{"compound": "amorphous gallium zinc oxide with an atomic Ga:Zn ratio of 1:5", "system": "Zn atom (bonded to 4 O at 1.92 to 2.02 Å), defect-free, quenched sample 3", "method": "HSE06 on r2SCAN geometries", "remark": "such values missed their lab check; a learned potential made the glass", "⁶⁷Zn quadrupole coupling C_Q (eQV_zz/h) [MHz]": 19.9}
{"compound": "amorphous In-Zn oxide (In:Zn = 1:2)", "system": "Zn atom (bonded to 4 O; 2.62 Å from the defect) at interstitial H (charge -1; as H on metal; nearest metals Zn at 1.6 Å, In at 1.9 Å, Zn at 2.1 Å, Zn at 2.6 Å and Zn at 3.2 Å)", "method": "HSE06 on r2SCAN geometries", "remark": "such values missed their lab check; a learned potential made the glass; usually not the lowest form at this charge", "⁶⁷Zn quadrupole coupling C_Q (eQV_zz/h) [MHz]": 17.4}
{"compound": "amorphous Ga-Zn oxide (Ga:Zn = 1:2)", "system": "Zn atom (bonded to 4 O at 1.94 to 2.04 Å), defect-free, quenched sample 5", "method": "HSE06 on r2SCAN geometries", "remark": "such values missed their lab check; a learned potential made the glass; the sign means little, as η is near 1", "⁶⁷Zn quadrupole coupling C_Q (eQV_zz/h) [MHz]": 14.3}
{"compound": "amorphous indium zinc oxide with an atomic In:Zn ratio of 1:5", "system": "Zn atom (bonded to 5 O; 3.38 Å from the defect) at interstitial H (charge -1; as H on metal; nearest metals Zn at 1.6 Å, Zn at 1.9 Å, Zn at 2.1 Å, Zn at 3.0 Å and Zn at 3.1 Å)", "method": "DFT-r2SCAN", "remark": "such values missed their lab check; a learned potential made the glass; usually not the lowest form at this charge", "⁶⁷Zn quadrupole coupling C_Q (eQV_zz/h) [MHz]": 8.8, "EFG asymmetry parameter η": 0.64}
{"compound": "amorphous In-Ga-Zn-O (In:Ga:Zn = 1:3:6)", "system": "Zn atom (bonded to 4 O; 3.50 Å from the defect) at an O vacancy (charge +2; the missing O was bonded to 4 Zn; nearest metals Zn at 2.1 Å, Zn at 2.6 Å, Zn at 2.8 Å, Zn at 2.9 Å and Ga at 3.5 Å)", "method": "LAK on r2SCAN geometries", "remark": "such values missed their lab check; a learned potential made the glass; the sign means little, as η is near 1", "⁶⁷Zn quadrupole coupling C_Q (eQV_zz/h) [MHz]": -13.8}
{"compound": "amorphous Ga-Zn oxide (Ga:Zn = 1:1)", "system": "Zn atom (bonded to 4 O at 1.88 to 2.01 Å), defect-free, quenched sample 3", "method": "HSE06 on r2SCAN geometries", "remark": "such values missed their lab check; a learned potential made the glass", "⁶⁷Zn quadrupole coupling C_Q (eQV_zz/h) [MHz]": -18.7}
{"compound": "amorphous indium zinc oxide with an atomic In:Zn ratio of 1:3", "system": "Zn atom (bonded to 4 O; 2.67 Å from the defect) at interstitial H (charge -1; as H on metal; nearest metals Zn at 1.6 Å, Zn at 1.7 Å, Zn at 2.7 Å, In at 2.9 Å and Zn at 3.2 Å)", "method": "HSE06 on r2SCAN geometries", "remark": "such values missed their lab check; a learned potential made the glass; usually not the lowest form at this charge; includes a lasting rearrangement of the glass", "⁶⁷Zn quadrupole coupling C_Q (eQV_zz/h) [MHz]": -8.2}